DFT results

gaseous WCl3Br (name: bromotrichlorotungsten) was studied in binary-encounter-Bethe (BEB) theory on Hartree-Fock orbitals with an ωB97M-V threshold (remark: not checked against measurements; Hartree-Fock's electronic state may differ from DFT's), where its total electron-impact ionization cross section at 70 eV equals 16.8 Å², its total electron-impact ionization cross section at 100 eV equals 16.2 Å², its total electron-impact ionization cross section at 200 eV equals 12.6 Å², its total electron-impact ionization cross section at 500 eV equals 7.28 Å² and its total electron-impact ionization cross section at 1000 eV equals 4.38 Å². the NbF5···(CH3)2NNH2 reactant complex on the gas-phase protonolysis pathway to Nb(CH3N(CH3)NH)F4 + HF (in the singlet electronic state) was studied in PW6B95-D3(BJ)//ωB97X-D3(BJ) (remark: not checked against measurements), where its enthalpy at 298 K relative to the separated reactants equals -122.9 kJ/mol. Within r2SCAN on r2SCAN+rVV10 geometries, an O atom (bonded to N) of intact adsorbed NO on adsorbate-free Ru (0001) facet (surface coverage 0.99 nm⁻²) is found to have a Bader charge of O (ground state) of -0.47 e, a Bader charge of O (with the core hole, counting its charge) of -0.44 e and an adsorbate's gain of Bader electrons with the core hole (which overstates the charge transfer) of 0.93. Within r2SCAN-D4//ωB97X-D3(BJ), the Cl⁻ + MgF⁺ ion-pair channel of gas-phase MgFCl under electron impact (remark: not checked against measurements) is found to have a thermochemical threshold energy at 0 K of 9.00 eV. A surface O atom (bonded to H and Ga, and to Mo of the adsorbate; 0.4 Å below the adsorbate-free surface's top heavy atom) beside the adsorbed product of the step O-H* + MoO2Cl2 → O-MoO2Cl* + HCl on amorphous InGaZnO4 with 6.9 OH groups/nm² (surface coverage 0.86 nm⁻²) was studied in HSE06 ΔSCF on r2SCAN+rVV10 geometries (remark: its lab check passed, but had no case like this; one small patch, and a learned potential made the glass; the surface is metastable, as it has a lower form; the product may have lower forms), where its core-level O 1s binding energy (from the vacuum level of the adsorbate-free surface, calibrated to one measured line) equals 537.22 eV and its core-level O 1s binding-energy shift (relative to the substrate's own line) equals 2.68 eV. Mo–acac bond cleavage in Mo(acac)2 adsorbed on Mo(110) yielding surface-bound Mo(acac) and acac fragments (acac: acetylacetonate) was studied in RPBE//rev-vdW-DF2 (remark: only an estimate, as no saddle converged), where its activation barrier from the adsorbed reactant equals 1.47 eV. the gas-phase dissociation V(O)Me3⁺ (rearranged) → V(O)Me2 + CH3⁺ was studied in ωB97M-V//ωB97X-D3(BJ) (remark: not checked against measurements; unsure, as CCSD(T) disagrees), where its dissociation energy at 0 K equals 4.71 eV. Within rev-vdW-DF2//r2SCAN+rVV10, N2/fluorinated m-HfO2(-111) (18.3 F nm⁻²) (associative (non-dissociative) adsorption at 0.76 nm⁻²) (remark: not checked against measurements; the surface is metastable, as it has a lower form) is found to have an adsorption energy (negative if bound) of -0.13 eV. one Sr atom on suspended single-layer 1H-WS2 containing one W vacancy was studied in HSE06+rVV10 on r2SCAN+rVV10 geometries (remark: not checked against measurements; leaving the opening costs more), where its barrier to pass through the sheet from where it lands equals 1.10 eV. asymmetric coincidence-site-lattice GB in bcc W, Σ = 75, 52.2°, (3 -4 0)/(2 -11 10), with C interstitial (site 96 of 135, sorted from most to least stable with an ML potential, 0.66 solute atoms nm⁻²) was studied in RPBE (remark: not checked against measurements), where its segregation energy from its most stable site in bulk W (negative if bound) equals -0.76 eV. Within r2SCAN ΔSCF, a Zn atom (neighbours O at 2.00, 2.02, 2.03 and 2.47 Å; H at 1.66 Å; nearest metal Zn at 3.00 Å; 1.66 Å from the defect) at interstitial H (charge -1; as H on metal; nearest metals Zn at 1.7 Å, In at 2.0 Å, Zn at 2.4 Å, Ga at 3.2 Å and In at 3.2 Å) in amorphous In-Ga-Zn oxide (In:Ga:Zn = 4:2:3) (remark: not checked against measurements; a learned potential made the glass; usually not the lowest form at this charge; without the cell's charged background, about 0.2 eV higher per unit of positive charge) is found to have a core-level Zn 2p binding-energy shift (relative to its element's mean in the defect-free film) of -0.18 eV. the clean (111) surface of cubic bixbyite In2O3 following hydrogen adsorption to a coverage of 4.5 atoms/nm² (1.78 nm² surface cell) was studied in r2SCAN+rVV10 (remark: a rebuilt layer, which a real surface needn't reach; electrons probably enter the slab's conduction band, so it's sensitive to the cell and method), where its mean Bader charge before the modification (surface In bonded to 1 H of the added atoms) equals 1.89 e, its mean Bader charge after the modification (surface In bonded to 1 H of the added atoms) equals 1.72 e, its mean length of the intact back bonds to O before the modification (surface In bonded to 1 H of the added atoms) equals 2.147 Å and its mean length of the intact back bonds to O after the modification (surface In bonded to 1 H of the added atoms) equals 2.250 Å. Within r2SCAN-D4//ωB97X-D3(BJ), the gas-phase dissociative electron attachment e⁻ + GaMeI2 → GaMeI + I⁻ (remark: not checked against measurements) is found to have a thermochemical threshold energy at 0 K of 0.04 eV. Within transition-state theory with Eckart tunneling on PBE0-D3(BJ)//ωB97X-D3(BJ), SiH3N(CH3)2 + Zn(C2H5)2 → SiH2(CH2CH3)(N(CH3)2) + ZnH(C2H5) (ligand exchange, gas phase) (remark: not checked against measurements) is found to have a log10 of the rate constant in cm³ molecule⁻¹ s⁻¹ (100 °C, high-pressure limit) of -27.6, a log10 of the rate constant in cm³ molecule⁻¹ s⁻¹ (200 °C, high-pressure limit) of -25.3, a log10 of the rate constant in cm³ molecule⁻¹ s⁻¹ (300 °C, high-pressure limit) of -23.7 and a log10 of the rate constant in cm³ molecule⁻¹ s⁻¹ (400 °C, high-pressure limit) of -22.6. A strontium-on-silicon substitution (Sr_Si) in 3C-silicon carbide was studied in DD-RSH-CAM, where its emission width at 300 K (electron capture at charge +1) equals 0.39 eV. Within r²SCAN, indium phosphide (InP) (space group F-43m) (uniaxial deformation normal to the (111) planes, Poisson effect suppressed) is found to have a volume change (at 1.2% tensile strain) of 1.2 %, a volume change (at 3% tensile strain) of 3.0 %, a volume change (at 6% tensile strain) of 6.0 %, a volume change (at 9% tensile strain) of 9.0 %, a volume change (at 12% tensile strain) of 12.0 % and a volume change (at 15% tensile strain) of 15.0 %. the aqueous cleavage of the Si-Ge bond of SiH2F-GeH3 (a cluster model of SiGe) by HF2⁻ (3 further explicit waters, etchant at 1 mol/L, associative path) was studied in r2SCAN-D4/SMD//B3LYP-D4 (remark: this method missed its lab check; ωB97M-V's barriers for Ge and SiGe are far above those from measured etch rates), where its Gibbs energy barrier at 25 °C (largest rise from the reactants or any minimum reached first) equals 45.3 kJ/mol and its log10 of the Eyring rate per bond in s⁻¹ (25 °C, 1 mol/L of etchant) equals 4.9. Within r2SCAN+rVV10, a shorted capacitor of wurtzite AlN (0001) between Al(111) electrodes (10 cation planes thick, fcc Al strained to fit the film, abrupt single-domain model, planes counted from the interface that the polarization points away from) (remark: not checked against measurements; an electrode reconstructed) is found to have a mean cation Bader charge in cation plane 1 of 2.40 e, a mean cation Bader charge in cation plane 2 of 2.40 e, a mean cation Bader charge in cation plane 3 of 2.40 e, a mean cation Bader charge in cation plane 4 of 2.40 e, a mean cation Bader charge in cation plane 5 of 2.40 e and a mean cation Bader charge in cation plane 6 of 2.40 e. Within r2SCAN+rVV10, wz-AlN:Sr,Ge with 12.5% Sr and 12.5% Ge as percentages of all cation sites (cell and ions relaxed to zero stress, one Al36Sr6Ge6N48 SQS cell, single ferroelectric domain) (remark: this method missed its lab check) is found to have a piezoelectric constant d33 of 5.1 pm/V, a piezoelectric constant d31 of -2.2 pm/V, a piezoelectric constant d15 of -4.3 pm/V and a piezoelectric constant d33,f of a clamped film (along c) of 3.68 pm/V. Within r2SCAN+rVV10 on rev-vdW-DF2 geometries, single Ir atom on freestanding 1H-NbS2 monolayer with an S divacancy formed by removing the top and bottom S atoms of one column (remark: this method missed its lab check; noisy, as this method makes the sheet falsely magnetic) is found to have a binding energy (at its deepest site, against the free atom, positive if bound) of 7.97 eV, an energy relative to the free atom (at the transition state for passing through) of -6.37 eV, an energy relative to an adatom on the pristine sheet (at its deepest site) of -2.70 eV and an energy relative to an adatom on the pristine sheet (at the transition state for passing through) of -1.09 eV. Within ωB97M-V//ωB97X-D3(BJ), TaF2⁺ formation from gas-phase TaF3 (e⁻ + TaF3 → TaF2⁺ + F + 2e⁻) (remark: not checked against measurements) is found to have a thermochemical threshold energy at 0 K of 14.69 eV. Ti-doped tetragonal HfO2 (P42/nmc) with 12.5% of the cation sites substituted (epitaxially strained to the (001) plane of the polar phase at +2% biaxial strain, in its own lowest-energy orientation, single Hf28Ti4O64 SQS) was studied in r2SCAN+rVV10 (remark: not checked against measurements; the tetragonal cell is distorted, and is tetragonal only on average), where its calculated band gap (counting any defect levels) equals 3.72 eV. Ge-for-Se substitution in suspended single-layer GeSe with puckered (phosphorene-like) structure was studied in HSE (remark: depends on the cell's size; an unsure charge correction; such values missed their lab check), where its transition level above valence band (+2/+1) equals -0.57 eV, its transition level below conduction band (+2/+1) equals 2.47 eV and its transition level relative to the vacuum level (+2/+1) equals -5.68 eV. In-for-Ti substitution in amorphous TiN (site average) was studied in RPBE on r2SCAN geometries (remark: not checked against measurements; a learned potential made the glass; sites were chosen for an easy hop of the host's atom), where its binding energy to a neighbouring Ti vacancy (positive if they attract) equals 0.20 eV. Within GGA-PBEsol, Y–Ce co-doped polar o-phase ZrO2 (Pca2_1) with Y on 6.25% and Ce on 3.12% of cation sites, compensated by vacancies on 1.56% of O sites (stress-free, one SQS (Zr29Y2CeO63), homogeneous switching, polar layers become spacers and spacers become polar) (remark: the same calculation in r2SCAN+rVV10 missed its lab check; real films switch at far lower fields) is found to have an intrinsic coercive field from the path's steepest slope (forward) of 6.9 MV/cm and an intrinsic coercive field from the path's steepest slope (backward) of 4.5 MV/cm. a 4-atom Co cluster on bare TaC(100) (lowest flat-lying form) was studied in r2SCAN+rVV10, where its shortest Co-Co distance within the cluster equals 2.47 Å, its shortest distance to a surface C atom equals 1.88 Å, its net Bader charge on the cluster equals 0.09 e, its net Hirshfeld spin moment on the cluster equals 7.6 μB and its adhesion energy against the free cluster frozen in this shape (positive if bound) equals 9.27 eV. Within ωB97M-V/C-PCM//B3LYP-D4, the wet-etch step in which aqueous OH⁻ cleaves Si(OH)2F-H at the Si-H bond (3 additional explicit water molecules, 1 M etchant, associative mechanism) (remark: this method missed its lab check; the change with temperature is unreliable) is found to have a log10 of the Eyring rate per bond in s⁻¹ (80 °C, 1 mol/L of etchant) of 6.0. dissociative ionization of gaseous OAc into CH3CO + O⁺ + 2 e⁻ by electron impact (parent molecule: the neutral radical of the acetato ligand) was studied in PBE0-D3(BJ)//ωB97X-D3(BJ) (remark: not checked against measurements), where its thermochemical threshold energy at 0 K equals 18.33 eV. Within TASK, an O vacancy near the interface of amorphous SiO2 on amorphous InGaZnO4 (1.3 Å into the amorphous InGaZnO4 from interface 1) (remark: one site in one model; the glass itself may hold the carrier; a lower structure may be missing; the same calculation in HSE06 missed its lab check) is found to have a transition level above valence band of amorphous InGaZnO4 (+2/0) of 2.00 eV. the gas-phase dissociation Zr(CH2SiMe3)Cl3 → ZrCl3 + CH2SiMe3 was studied in PBE0-D3(BJ)//ωB97X-D3(BJ) (remark: not checked against measurements), where its bond dissociation energy at 0 K equals 3.14 eV. Within r2SCAN-D4//ωB97X-D3(BJ), the gas-phase dissociative ionization e⁻ + AlMe(OEt) → Al(OEt) + CH3⁺ + 2 e⁻ (remark: not checked against measurements) is found to have a thermochemical threshold energy at 0 K of 11.63 eV. A C atom (in C5H9O2; bonded to 4 C) of reacted tBuCOOH (split into C5H9O2 (on Si) and H (on O)) on dried amorphous SiO2, with strained, exposed Si and 1.4 free OH per nm² (coverage 0.69 per nm²) was studied in HSE06 ΔSCF on r2SCAN+rVV10 geometries (remark: not checked against measurements; one small patch, and a learned potential made the glass; the surface is metastable, as it has a lower form; other products may be lower), where its core-level C 1s binding-energy shift (relative to C bonded to 4 C in gaseous tBuCOOH) equals 0.07 eV.